Calculations on rhombohedral Ga₇P₆Sb [R3m] with r²SCAN (remark: doubtful: the gap is so narrow that the bands may be inverted) yield a hole mass (harmonic mean over directions) of 0.221 m_e.
With MACE-MPA-0 (machine-learned potential), we obtain for monoclinic Na₂H₂ClF₃ [Pm] ((001) plane strained biaxially by +3%) an energy relative to the unstrained cell of 3.047 meV/atom and a mean in-plane stress, positive in tension of 1.013 GPa.
With r²SCAN, we obtain for monoclinic Ca₃LiTlO₄ [Cm] a density of 4.428 g/cm³, a mean distance to the nearest neighbour of 2.165 Å, a lattice constant a of 12.32 Å, a lattice constant b of 3.821 Å, a lattice constant c of 8.752 Å and a β of the conventional cell of 133.9 °.
Calculations on tetragonal La₃Si₂N₃O₄ [I4̄m2] with HISS+SOC yield a computed band gap of 2.79 eV.